DFT results

* BN (P-6m2), sheet, 2 layers: r2SCAN+rVV10 hole mass (harmonic mean over directions) 1.467 m_e
* TaWS3Te (P3m1): rev-vdW-DF2 lattice constant a 3.340 Å, lattice constant c 12.61 Å